First-principles data

With rVV10, we obtain for a sheet of TiZrTaSe6 (R3) (2 layers) a calculated band gap of 0.00 eV.

With HSEsol, we obtain for the point defect v$_{V}$ (q = 0) (next to 7 V and 1 Zn) in ZnV$_7$ (R$\bar{3}$m) (cell size N$_{atoms}$ = 32) a density of states within about 0.4 eV of the Fermi level of 0.806 states/eV per atom.

Calculations on the CdAg$_2$SiS$_2$Se$_2$(110) surface (Fmm2) (14.1-Å-thick slab) with DFT-r2SCAN yield a calculated band gap of 1.00 eV.

Calculations on the (101) surface of Ta5Cu4Ge4 (I4/m) (3.4 Å film) with PET-OMat-S (machine-learned potential) yield a surface energy of 1.95 J/m².

Calculations on the point defect Bi$_{Sb}$ in Hf$_2$Sb (I4/mmm) (1/16 substitution) with r²SCAN+SOC (remark: doubtful: it includes the strain energy of another functional's geometry) yield a substitution energy of 0.97 eV.

Calculations on the ZnPtBa(11$\bar{2}$0) surface (P$\bar{6}$m2) (8.8-Å-thick slab) with DFT-r2SCAN (remark: doubtful) yield a density of states within about 0.2 eV of the Fermi level of 0.406 states/eV per atom.

With GW (G0W0@r²SCAN), we obtain for the point defect Sb$_{Bi}$ in BiRhS (P2$_1$3) (1/8 substitution) a calculated widest gap near the Fermi level of 1.036 eV and a calculated gap between filled and empty levels of 1.036 eV.

Calculations on the point defect V$_{O}$ (q = 0) (next to 2 Co and 1 Ni) in NiCo$_3$O$_8$ (R$\bar{3}$m) (cell size N$_{atoms}$ = 24) with r²SCAN+rVV10 yield a net spin moment of the cell of 6 μB.